Simulation summary

[harmonic transition-state theory on optB88-vdW//rev-vdW-DF2] the reaction CH3CHCH* → CH2CHCH* + H* on Si-terminated tetragonal MoSi2(112) (remark: the same calculation in rev-vdW-DF2 missed its lab check on barriers): log10 of the forward rate constant in s⁻¹ (200 °C) = 5.4, log10 of the forward rate constant in s⁻¹ (300 °C) = 6.5, log10 of the forward rate constant in s⁻¹ (400 °C) = 7.3, log10 of the backward rate constant in s⁻¹ (300 °C, per site at unit coverages) = 5.1
[harmonic transition-state theory on RPBE//rev-vdW-DF2] the reaction Rh(acac)(CO)2* → Rh(CO)2* + acac* on Rh(111), acac: acetylacetonate (remark: the barrier may be too low, as DFT didn't follow the whole path; DFT didn't follow the whole path): log10 of the forward rate constant in s⁻¹ (200 °C) = 4.0, log10 of the forward rate constant in s⁻¹ (300 °C) = 5.6, log10 of the forward rate constant in s⁻¹ (400 °C) = 6.8, log10 of the backward rate constant in s⁻¹ (300 °C, per site at unit coverages) = 9.7, log10 of the reaction probability per collision from the gas (300 °C) = -8.0
[harmonic transition-state theory on optB88-vdW//rev-vdW-DF2] Ir(CH₂CHCH₂)₂(CH₂CHCH)* fragmentation step giving Ir(CH₂CHCH₂)₂* + CH₂CHCH* on an Ir(211) slab (remark: the same calculation in rev-vdW-DF2 missed its lab check on barriers): log10 of the forward rate constant in s⁻¹ (200 °C) = 11.2, log10 of the forward rate constant in s⁻¹ (300 °C) = 11.6, log10 of the forward rate constant in s⁻¹ (400 °C) = 11.8, log10 of the backward rate constant in s⁻¹ (300 °C, per site at unit coverages) = 4.6
[harmonic transition-state theory on RPBE//rev-vdW-DF2] CH₃N_ad → CH₃_ad + N_ad on TiSi₂(021) (C49 phase, Si termination, axes b > c > a): log10 of the forward rate constant in s⁻¹ (200 °C) = -3.6, log10 of the forward rate constant in s⁻¹ (300 °C) = -0.5, log10 of the forward rate constant in s⁻¹ (400 °C) = 1.8, log10 of the backward rate constant in s⁻¹ (300 °C, per site at unit coverages) = -7.3
[harmonic transition-state theory on RPBE//rev-vdW-DF2] reaction Ru(acac)(CO)2* → Ru(CO)2* + acac* on Al-terminated RuAl(100), acac: acetylacetonate (remark: an earlier saddle may be higher): log10 of the forward rate constant in s⁻¹ (200 °C) = 13.0, log10 of the forward rate constant in s⁻¹ (300 °C) = 13.1, log10 of the forward rate constant in s⁻¹ (400 °C) = 13.1, log10 of the backward rate constant in s⁻¹ (300 °C, per site at unit coverages) = 9.3
[harmonic transition-state theory on r²SCAN+rVV10//rev-vdW-DF2] surface dissociation step NHNH(ad) → 2 NH(ad) on molybdenum(321) (remark: the same calculation in rev-vdW-DF2 missed its lab check on barriers): log10 of the forward rate constant in s⁻¹ (200 °C) = 11.5, log10 of the forward rate constant in s⁻¹ (300 °C) = 11.8, log10 of the forward rate constant in s⁻¹ (400 °C) = 12.1, log10 of the backward rate constant in s⁻¹ (300 °C, per site at unit coverages) = -11.7, log10 of the reaction probability per collision from the gas (300 °C) = 0.0
[harmonic transition-state theory on r²SCAN+rVV10//rev-vdW-DF2] CH₃OH* → CH₃O* + H* on the Mo/N-terminated β-Mo₂N(001) surface (remark: the same calculation in rev-vdW-DF2 missed its lab check on barriers): log10 of the forward rate constant in s⁻¹ (200 °C) = 8.9, log10 of the forward rate constant in s⁻¹ (300 °C) = 9.5, log10 of the forward rate constant in s⁻¹ (400 °C) = 10.0, log10 of the backward rate constant in s⁻¹ (300 °C, per site at unit coverages) = 1.5, log10 of the reaction probability per collision from the gas (300 °C) = 0.0
[harmonic transition-state theory on rev-vdW-DF2] reaction Ru(dmpd)* + O* → Ru(CH3C(CH)CHC(CH2)CH3)* + OH* on Ru(0001), dmpd: 2,4-dimethylpentadienyl (remark: this method missed its lab check on barriers): log10 of the forward rate constant in s⁻¹ (200 °C, per site at unit coverages) = -5.3, log10 of the forward rate constant in s⁻¹ (300 °C, per site at unit coverages) = -2.0, log10 of the forward rate constant in s⁻¹ (400 °C, per site at unit coverages) = 0.4, log10 of the backward rate constant in s⁻¹ (300 °C, per site at unit coverages) = 0.5
[harmonic transition-state theory on RPBE//rev-vdW-DF2] reaction Ni(tmeda)Cl2* + SiH3* → Ni(tmeda)Cl* + SiH3Cl* on Si-terminated NiSi2(111), tmeda: tetramethylethylenediamine (remark: the path may rise further; only an estimate, as no saddle converged; further bonds break past the saddle): log10 of the forward rate constant in s⁻¹ (200 °C, per site at unit coverages) = 2.4, log10 of the forward rate constant in s⁻¹ (300 °C, per site at unit coverages) = 4.0, log10 of the forward rate constant in s⁻¹ (400 °C, per site at unit coverages) = 5.1, log10 of the backward rate constant in s⁻¹ (300 °C, per site at unit coverages) = -1.7
[harmonic transition-state theory on rev-vdW-DF2] the reaction Co(cyclo[C(CHCH3)CHCHCHCH])(EtCp)* → Co(EtCp)* + cyclo[C(CHCH3)CHCHCHCH]* on Al/Co-terminated CoAl(110) (remark: this method missed its lab check on barriers; no saddle, as the path falls straight to the products): log10 of the forward rate constant in s⁻¹ (200 °C) = 12.3, log10 of the forward rate constant in s⁻¹ (300 °C) = 12.5, log10 of the forward rate constant in s⁻¹ (400 °C) = 12.7, log10 of the backward rate constant in s⁻¹ (300 °C, per site at unit coverages) = 2.8
[harmonic transition-state theory on rev-vdW-DF2] Al(C₂H₅)₃F* dissociation to Al(C₂H₅)₂F* + C₂H₅* on Al₃Ta(110)-Al (remark: this method missed its lab check on barriers): log10 of the forward rate constant in s⁻¹ (200 °C) = 7.3, log10 of the forward rate constant in s⁻¹ (300 °C) = 8.4, log10 of the forward rate constant in s⁻¹ (400 °C) = 9.1, log10 of the backward rate constant in s⁻¹ (300 °C, per site at unit coverages) = 4.9
[harmonic transition-state theory on RPBE//rev-vdW-DF2] the reaction cyclo[CH(SiCl3)CHCHCHCH]* → cyclo[CH(SiCl2)CHCHCHCH]* + Cl* on Si-terminated IrSi(011) (axes b < a < c) (remark: the barrier may be too low, as DFT didn't follow the whole path): log10 of the forward rate constant in s⁻¹ (200 °C) = -7.4, log10 of the forward rate constant in s⁻¹ (300 °C) = -3.8, log10 of the forward rate constant in s⁻¹ (400 °C) = -1.3, log10 of the backward rate constant in s⁻¹ (300 °C, per site at unit coverages) = -12.0, log10 of the reaction probability per collision from the gas (300 °C) = -19.4
[harmonic transition-state theory on rev-vdW-DF2] AlCl₄* ⟶ AlCl₃* + Cl* at the Al-terminated (110) facet of γ-phase TiAl (remark: this method missed its lab check on barriers): log10 of the forward rate constant in s⁻¹ (200 °C) = 12.2, log10 of the forward rate constant in s⁻¹ (300 °C) = 12.2, log10 of the forward rate constant in s⁻¹ (400 °C) = 12.2, log10 of the backward rate constant in s⁻¹ (300 °C, per site at unit coverages) = 9.4
[harmonic transition-state theory on rev-vdW-DF2] COOH* → CO₂* + H* on the N-terminated ε-TaN(101̄1) surface (remark: this method missed its lab check on barriers): log10 of the forward rate constant in s⁻¹ (200 °C) = 10.7, log10 of the forward rate constant in s⁻¹ (300 °C) = 11.0, log10 of the forward rate constant in s⁻¹ (400 °C) = 11.3, log10 of the backward rate constant in s⁻¹ (300 °C, per site at unit coverages) = 0.1
[harmonic transition-state theory on optB88-vdW//rev-vdW-DF2] (CH₃)₃CN* + O* → CH₃C(CH₂)(CH₃)N* + OH* on W(110) (remark: the same calculation in rev-vdW-DF2 missed its lab check on barriers): log10 of the forward rate constant in s⁻¹ (200 °C, per site at unit coverages) = -4.7, log10 of the forward rate constant in s⁻¹ (300 °C, per site at unit coverages) = -1.7, log10 of the forward rate constant in s⁻¹ (400 °C, per site at unit coverages) = 0.3, log10 of the backward rate constant in s⁻¹ (300 °C, per site at unit coverages) = 8.1
[harmonic transition-state theory on RPBE//rev-vdW-DF2] AlHI₂(ads) → AlI₂(ads) + H(ads) on Al-terminated θ-phase CuAl₂(001): log10 of the forward rate constant in s⁻¹ (200 °C) = 8.8, log10 of the forward rate constant in s⁻¹ (300 °C) = 9.5, log10 of the forward rate constant in s⁻¹ (400 °C) = 10.0, log10 of the backward rate constant in s⁻¹ (300 °C, per site at unit coverages) = 9.4, log10 of the reaction probability per collision from the gas (300 °C) = 0.0
[harmonic transition-state theory on r²SCAN+rVV10//rev-vdW-DF2] reaction Sc(CH3NCH2)(N(CH3)2)2* → Sc(N(CH3)2)2* + CH3NCH2* on Al/Sc-terminated Al3Sc(111) (remark: the same calculation in rev-vdW-DF2 missed its lab check on barriers): log10 of the forward rate constant in s⁻¹ (200 °C) = 8.3, log10 of the forward rate constant in s⁻¹ (300 °C) = 9.1, log10 of the forward rate constant in s⁻¹ (400 °C) = 9.7, log10 of the backward rate constant in s⁻¹ (300 °C, per site at unit coverages) = 7.2
[harmonic transition-state theory on r²SCAN+rVV10//rev-vdW-DF2] HCHO* → CH₂* + O* on the Si-terminated Mo₅Si₃(110) surface (remark: the same calculation in rev-vdW-DF2 missed its lab check on barriers): log10 of the forward rate constant in s⁻¹ (200 °C) = 1.9, log10 of the forward rate constant in s⁻¹ (300 °C) = 4.0, log10 of the forward rate constant in s⁻¹ (400 °C) = 5.4, log10 of the backward rate constant in s⁻¹ (300 °C, per site at unit coverages) = -6.5, log10 of the reaction probability per collision from the gas (300 °C) = 0.0
[harmonic transition-state theory on r²SCAN+rVV10//rev-vdW-DF2] H₂O* + Cl* → HCl* + OH* on Co(0001) (remark: the same calculation in rev-vdW-DF2 missed its lab check on barriers): log10 of the forward rate constant in s⁻¹ (200 °C, per site at unit coverages) = 1.5, log10 of the forward rate constant in s⁻¹ (300 °C, per site at unit coverages) = 3.6, log10 of the forward rate constant in s⁻¹ (400 °C, per site at unit coverages) = 5.0, log10 of the backward rate constant in s⁻¹ (300 °C, per site at unit coverages) = 12.2
[harmonic transition-state theory on rev-vdW-DF2] the reaction cyclo[C(CH2CH3)(SiCl2)CHCHCHCH]* → (EtCp)* + SiCl2* on Ru/Si-terminated CsCl-type RuSi(110) (remark: this method missed its lab check on barriers): log10 of the forward rate constant in s⁻¹ (200 °C) = 2.5, log10 of the forward rate constant in s⁻¹ (300 °C) = 4.5, log10 of the forward rate constant in s⁻¹ (400 °C) = 6.0, log10 of the backward rate constant in s⁻¹ (300 °C, per site at unit coverages) = 3.4
[harmonic transition-state theory on RPBE//rev-vdW-DF2] surface dissociation step CCHCHC(ad) → 2 CHC(ad) on nickel(111): log10 of the forward rate constant in s⁻¹ (200 °C) = -1.6, log10 of the forward rate constant in s⁻¹ (300 °C) = 1.1, log10 of the forward rate constant in s⁻¹ (400 °C) = 3.0, log10 of the backward rate constant in s⁻¹ (300 °C, per site at unit coverages) = 3.0
[harmonic transition-state theory on RPBE//rev-vdW-DF2] scission of surface-bound O₂ to 2 surface-bound O atoms on the Al/Rh termination of RhAl(110) (remark: it probably has a faster way to split): log10 of the forward rate constant in s⁻¹ (200 °C) = 12.7, log10 of the forward rate constant in s⁻¹ (300 °C) = 12.7, log10 of the forward rate constant in s⁻¹ (400 °C) = 12.8, log10 of the backward rate constant in s⁻¹ (300 °C, per site at unit coverages) = -24.5, log10 of the reaction probability per collision from the gas (300 °C) = 0.0
[harmonic transition-state theory on RPBE//rev-vdW-DF2] CH₃CH₂CH₂CH₃* → CH₃CH₂CH₂CH₂* + H* on the Si-terminated Mo₃Si(110) surface (remark: the barrier may be too low, as DFT didn't follow the whole path; the reactant is unbound in this method, so this means little): log10 of the forward rate constant in s⁻¹ (200 °C) = -1.4, log10 of the forward rate constant in s⁻¹ (300 °C) = 0.9, log10 of the forward rate constant in s⁻¹ (400 °C) = 2.5
[harmonic transition-state theory on r²SCAN+rVV10//rev-vdW-DF2] *SiClF₃ → *SiClF₂ + *F on the Ni/Si-terminated NiSi(111) facet (remark: the same calculation in rev-vdW-DF2 missed its lab check on barriers; the saddle is mainly another motion than the bond's breaking): log10 of the forward rate constant in s⁻¹ (200 °C) = 3.9, log10 of the forward rate constant in s⁻¹ (300 °C) = 5.3, log10 of the forward rate constant in s⁻¹ (400 °C) = 6.3, log10 of the backward rate constant in s⁻¹ (300 °C, per site at unit coverages) = -5.3, log10 of the reaction probability per collision from the gas (300 °C) = -7.9
[harmonic transition-state theory on RPBE//rev-vdW-DF2] the reaction SiCl2CH3* → SiClCH3* + Cl* on Si-terminated TaSi2(10-12): log10 of the forward rate constant in s⁻¹ (200 °C) = 8.9, log10 of the forward rate constant in s⁻¹ (300 °C) = 9.5, log10 of the forward rate constant in s⁻¹ (400 °C) = 9.9, log10 of the backward rate constant in s⁻¹ (300 °C, per site at unit coverages) = 7.6
[harmonic transition-state theory on RPBE//rev-vdW-DF2] CHCCH* → CHC* + CH* on Si-terminated PtSi(011) (b < a < c): log10 of the forward rate constant in s⁻¹ (200 °C) = -17.0, log10 of the forward rate constant in s⁻¹ (300 °C) = -11.6, log10 of the forward rate constant in s⁻¹ (400 °C) = -7.7
[harmonic transition-state theory on r²SCAN+rVV10//rev-vdW-DF2] CCHCHCHCC* dissociation to CHCHCHC* + C2* on Al₃Ti(110)-Al (remark: the same calculation in rev-vdW-DF2 missed its lab check on barriers; the barrier may be too low, as DFT didn't follow the whole path): log10 of the forward rate constant in s⁻¹ (200 °C) = 2.8, log10 of the forward rate constant in s⁻¹ (300 °C) = 4.6, log10 of the forward rate constant in s⁻¹ (400 °C) = 6.0, log10 of the backward rate constant in s⁻¹ (300 °C, per site at unit coverages) = 3.5
[harmonic transition-state theory on rev-vdW-DF2] decomposition of adsorbed Al(Me-amd)I to adsorbed AlI and adsorbed Me-amd on NiAl(110) terminated by both Al and Ni, Me-amd: N,N'-dimethylacetamidinate (remark: this method missed its lab check on barriers; only an estimate, as no saddle converged): log10 of the forward rate constant in s⁻¹ (200 °C) = 5.8, log10 of the forward rate constant in s⁻¹ (300 °C) = 6.8, log10 of the forward rate constant in s⁻¹ (400 °C) = 7.5, log10 of the backward rate constant in s⁻¹ (300 °C, per site at unit coverages) = 12.2